DFT results

Within DFT-HSE06, silicon at the gallium position adjacent to magnesium at the gallium position (SiGa–MgGa) in 3C-GaP is found to have a total magnetization for charge state q = 0 of 0 Bohr magnetons.
Within r2SCAN+U, the beta-Fe2Mo3O12(100) surface (O termination above O and MoO, from the bulk band edges) is found to have an ionisation energy of 8.61 eV.
Within r2SCAN+rVV10 with HSE06 band edges, Al on Zn's site in Zn4Te3Se (space group P-43m) is found to have a transition level ε(+/0) measured from the VBM of 2.07 eV and a transition level ε(+/0) measured down from the CBM of 0.02 eV.
Within DFT-HSE06, manganese at the silicon position (MnSi) in SiSe2 (space group P21/c, #14) (site 4e at 0.12 0.06 0.12) is found to have a transition level ε(0/-) measured from the VBM of 1.02 eV, a transition level ε(0/-) measured down from the CBM of 2.23 eV, a transition level ε(-/2-) measured from the VBM of 2.23 eV and a transition level ε(-/2-) measured down from the CBM of 1.02 eV.
Within r2SCAN+rVV10, the AgGaGeSe4(110) surface (space group I-4, #82) (a half layer of Se termination above AgGaSe2, from the bulk band edges) is found to have a conduction band minimum below the vacuum level of 4.95 eV.
Within DFT-HSE06, La on Hf's site next to a vacancy of O in HfZrO4 (space group Pc) (an ordered alloy) (remark: the host may rearrange around La_Hf(+2)) is found to have a binding energy (Fermi level at the host's own trapped hole's level, isolated defects minus complex) of 0.59 eV.
the C20H32CdN4O6S2(01-1) surface (space group P-1, #2) (H (out of C2O2NH2) termination above H, 2 H (out of NH2), C2H (out of C3H3), CH2 (out of C3H3), N (out of NH2), 3 H, H, H, C2O2NH (out of C2O2NH2) and C2OH2, from the bulk band edges) was studied in r2SCAN+rVV10, where its ionisation energy equals 5.25 eV.
Arsenic at the germanium position (AsGe) in Ge3TeSe2 (space group P3m1, #156) (site 1b at 1/3 2/3 0.32, in the growth that favours it most) was studied in r2SCAN+rVV10 with HSE06 band edges (remark: further charges may be stable), where its defect formation energy ΔHD,q (q = +1, EF = EV) equals 0.23 eV and its defect formation energy ΔHD,q (q = -1, EF = EV) equals 1.52 eV.
The (001) surface of La3Y13O24 (space group C2) (ending in YO2 over Y2O, YO2 and O, from the bulk band edges) was studied in DFT-HSE06, where its ionisation energy equals 5.81 eV.
BiMn7O12 (space group Im-3) was studied in DFT-r2SCAN, where its calculated band gap with SOC equals 0.00 eV.
The neutral oxygen vacancy (Vac_O) in In2V2O7 (space group Cm, #8) (site 4b at 0.23 0.33 0.21, O-rich) was studied in r2SCAN+U, where its energy of formation equals 4.61 eV.
Within r2SCAN+rVV10 with HSE06 band edges, Ti on Hf's site in 1T-HfS2 (space group P-3m1) is found to have a transition level ε(0/-) measured from the VBM of 1.53 eV and a transition level ε(0/-) measured down from the CBM of 0.33 eV.
Aluminum at the germanium position (AlGe) in stannite Cu2CdGeSe4 (space group I-42m, #121) (in the growth that favours it most) was studied in r2SCAN with HSE06 band edges, where its formation energy for EF in the middle of the band gap equals 0.49 eV.
Within r2SCAN+rVV10, a self-trapped hole polaron in C12H10MgO5S (space group C2/c, #15) is found to have a self-trapping energy EST of 0.22 eV, a level position above the VBM of 0.70 eV and a distortion energy E_dist of 0.48 eV.
Within r2SCAN with HSE06 band edges, Sb on Ga's site in beta-Ga2O3 (space group C2/m) (site 4i at 0.34 0 0.19) is found to have a number of unpaired electrons in the +2 charge state of 0.00, a number of unpaired electrons in the +1 charge state of 1 and a number of unpaired electrons in the 0 charge state of 0.00.
Chlorine at the oxygen position (ClO) in Ba2GeO4 (space group P21/c, #14) (site 4e at 0.3 0.51 0.07) was studied in DFT-HSE06, where its transition level ε(+/-) measured from the VBM equals 4.17 eV and its transition level ε(+/-) measured down from the CBM equals 1.66 eV.
Within DFT-HSE06, a titanium interstitial (Ti_i) in Sr6TiO8 (space group Fm-3m, #225) is found to have a transition level ε(4+/3+) measured from the VBM of 2.20 eV, a transition level ε(4+/3+) measured down from the CBM of 2.55 eV, a transition level ε(3+/2+) measured from the VBM of 3.66 eV and a transition level ε(3+/2+) measured down from the CBM of 1.08 eV.
Within r2SCAN with HSE06 band edges, a tantalum interstitial (Ta_i) in M'-YTaO4 (space group P2/c, #13) (in the growth that favours it most) is found to have a defect formation energy ΔHD,q (q = -1, EF = EV) of 9.61 eV.
the Tb3InS6(100) surface (space group Pnnm, #58) (S termination above a half layer of Tb, TbS and 2 S) was studied in DFT-r2SCAN, where its surface energy per unit area equals 0.58 J m⁻².
Within DFT-r2SCAN, a dilute Sn dopant in La2Ni2In (space group Pbam, #55) (remark: it replaces In) is found to have a heat of solution ΔH_sol at the solubility limit of 0.28 eV and a solute-induced volume change of -0.4 Å³ per solute atom.
Germanium at the aluminum position adjacent to carbon at the aluminum position (GeAl–CAl) in α-Al2O3 was studied in PBE0 (remark: C_Al–Ge_Al(-4) can rearrange into a lower defect; C_Al–Ge_Al(-4) has rearranged away from the named sites; the host may rearrange around C_Al–Ge_Al(-4); C_Al–Ge_Al(-4) may not be converged; C_Al–Ge_Al(-6) has rearranged away from the named sites; some electrons of C_Al–Ge_Al(-6) may be the host's own; C_Al–Ge_Al(-6) may not be converged), where its transition level ε(4-/6-) measured from the VBM equals 7.93 eV.
The (001) surface of AlPO4·2H2O (space group P21/c) (ending in half a plane of H over O, H, O, O, PH, AlO, O, H, O and OH) was studied in DFT-r2SCAN, where its energy of occupied surface states above the valence band maximum equals 0.58 eV and its isotropic part of the surface stress tensor (positive for tension) equals 1.1 N/m.
A random alloy of Gd0.375Y0.625NbO4 (space group C2/c) was studied in DFT-r2SCAN, where its mean abs. μ_spin in Gd spheres equals 6.88 Bohr magnetons.
Within DD-RSH-CAM, carbon at the arsenic position (CAs) in MgBeSn2As4 (space group I-4, #82) is found to have a transition level ε(0/-) measured from the VBM of 0.04 eV and a transition level ε(0/-) measured down from the CBM of 1.30 eV.
Within DFT-r2SCAN, the Cr3N2(01-12) surface (space group R-3c, #167) (Cr termination above N) is found to have a displacement of surface chromium atoms away from the middle of the slab of -0.10 angstrom.
Within DFT-r2SCAN, Ge and Ti on each other's sites in Ti2Ge (space group Pnma) (charge: 0) is found to have a swap energy ΔE_swap for two nearby atoms of 2.54 eV.
N on Se's site in Cu2CdSnTeSe3 (space group Cm) (site 2a at 0.88 0 0.77) was studied in r2SCAN+rVV10 with HSE06 band edges, where its transition level ε(0/-) measured from the VBM equals 0.04 eV and its transition level ε(0/-) measured down from the CBM equals 0.56 eV.
the Mg2FeIr5B2(110) surface (space group P4/mbm, #127) (2 Fe termination above MgIr2 and, on the other side, MgIr2 termination above B) was studied in DFT-r2SCAN, where its mean surface energy γ equals 2.29 J m⁻² and its mean tensile surface stress averaged over in-plane directions equals 2.7 N/m.
The hydrogen interstitial (H_i) in MgHgCd2S4 (space group I-42m, #121) (in the growth that favours it most) was studied in r2SCAN+rVV10 with HSE06 band edges (remark: further charges may be stable), where its defect formation energy ΔHD,q (q = +1, EF = EV) equals -0.16 eV and its defect formation energy ΔHD,q (q = -1, EF = EV) equals 4.12 eV.
Within DFT-r2SCAN, the LaCrS3(001) surface (space group Pnma, #62) (S termination above La) is found to have a calculated surface band gap of 0.68 eV.
Within DFT-HSE06, the (010) surface of calciborite (CaB2O4) (space group Pccn) (ending in O over Ca, from the bulk band edges) is found to have a conduction band minimum below the vacuum level of -0.29 eV.
The neutral oxygen vacancy (VO) in Li2W2O7 (space group P-1, #2) (site 2i at 0.18 0.91 0.57, O-rich) was studied in DFT-r2SCAN, where its energy of formation equals 5.05 eV.